molybdenum chromium platinum nitride (Mo₂CrPtN) (P4/mmm) by PBEsol → lowest optical phonon at the zone centre (negative if imaginary) -95.02 cm⁻¹